Calculations on a 2D sheet of CdSn5O6 (+1.6% biaxial strain in its plane) with DFT (LDA) (remark: doubtful) yield an electron affinity of 3.5 eV.
Calculations on tetragonal Hg4P2BrCl in I-4 with DFT-r2SCAN yield a hole mass (harmonic mean over directions) of 0.756 m_e.
With LAK, we obtain for Cs2TiClBr5 in I4mm (remark: doubtful: it includes the strain energy of another functional's geometry) a formation energy of -2.0 eV per atom.
With DFT (LDA), we obtain for Sc3Sn in Pm-3m (on the lattice of Ti3Sn) a bulk modulus of 164 GPa.
With DFT-HSE06, we obtain for trigonal TiCo2IrSi5 in P3m1 (+1% biaxial strain in the (0001) plane, other dimensions held) a density of states within about 0.2 eV of the Fermi level of 0.345 states/eV per atom.
Calculations on tetragonal CuZrF6 in I4/m with rev-vdW-DF2 yield a largest spin moment on one atom of 0.775 μB and an energy relative to the P-3 structure of -71.86 meV/atom.
With DFT-r2SCAN, we obtain for rhombohedral B5NAs4 in R3m a density of states within about 0.2 eV of the Fermi level of 0.023 states/eV per atom.
With DSH, we obtain for orthorhombic C6H6N2O2 in Pna2_1 (at 2 GPa) a calculated smallest direct gap of 5.346 eV.
With r2SCAN+rVV10, we obtain for rhombohedral Sc2CF2 in R-3m (remark: doubtful) a hole mass (harmonic mean over directions) of 1.060 m_e.
With DFT-PBEsol, we obtain for orthorhombic IrF4 in Fdd2 (+0.5% biaxial strain in the (100) plane) a density of states within about 0.2 eV of the Fermi level of 0.701 states/eV per atom, a spin polarisation near the Fermi level of -89.79 %, a largest spin moment on one atom of 0.657 μB, an energy relative to the unstrained cell of -0.082 meV/atom and a mean in-plane stress, positive in tension of 0.255 GPa.
Calculations on trigonal Ni2PdCuSn4 in P-3m1 with MACE-MPA-0 (machine-learned potential) yield a shear modulus (Hill average) of 35.09 GPa, a Young's modulus (Hill average) of 93.15 GPa, an elastic constant C11 of 125.3 GPa, an elastic constant C12 of 79.98 GPa, an elastic constant C13 of 60.78 GPa and an elastic constant C33 of 156.0 GPa.
With DFT-r2SCAN, we obtain for MnP-type PdGe (-1.2% biaxial strain in the (001) plane) a longest distance from Pd to its first shell of neighbours of 2.997 Å and a strain normal to the (001) plane of 1.361 %.
With DFT-HSE06, we obtain for cubic Hf4Rh4Sb3As in P-43m a formation energy of -1.2 eV per atom.
Calculations on hexagonal Mn5Ge3 with TM yield a net magnetic moment of 1.6 μB per atom. As measured, it has a saturation moment per atom of 1.56 μB (hexagonal Mn5Si3 (D8_8) type, earlier measurement).
With HISS, we obtain for orthorhombic Ta3W3Mo2 in Immm (-2.4% uniaxial strain along [001]) a calculated band gap of 0.0 eV.
With GLLB-SC, we obtain for scheelite-type SrMoO4 (at 8 GPa) (remark: doubtful) a hole mass (harmonic mean over directions) of 2.984 m_e.